Calculated properties

Formula	Symmetry	Case	Theory	Energy of cohesion [eV/atom]	experimental value
type-IX clathrate Ba6Ge25	-	-	r²SCAN	3.85	-
hexagonal ReB2	P63/mmc	on the r2SCAN structure	RPA	6.78	-
CsCl-type ZrCo	-	on the r2SCAN structure	RPA	5.31	-
rock-salt AgCl	-	-	r²SCAN	2.71	cohesive energy = 127 kcal/mol, or 2.75 eV per atom
hexagonal MnAs	-	-	r²SCAN	3.50	-
Cs5P5Se12	P-4, #81	-	r2SCAN+rVV10	3.20	-
pyrite-type ZnS2	-	-	r2SCAN+rVV10	3.15	-
bowieite (Rh2S3)	-	-	r2SCAN+rVV10	4.82	cohesive energy = 4.61 eV per atom
hexagonal La2O3	-	-	r2SCAN+rVV10	7.14	cohesive energy = 7.052 eV per atom (heats of formation)
beta-NaFeO2-type LiInS2	-	-	r²SCAN	3.61	-
Ag2MoI4O14	C2/c, #15	-	r²SCAN	3.31	-
tetragonal Heusler Rh2FeSn	-	-	r²SCAN	5.06	-
Ba2V2Te2O11	P21/m, #11	-	r2SCAN+rVV10	5.37	-
orthorhombic La4Ni3O10	Cmce, #64	-	r²SCAN	6.11	-
B1 MgS	-	-	r²SCAN	4.01	cohesive energy = 739 kJ/mol (heats of formation)
RuO2	Pa-3	-	r²SCAN	5.10	RuO2 (P42/mnm): cohesive energy = 5.02 eV per atom (heats of formation)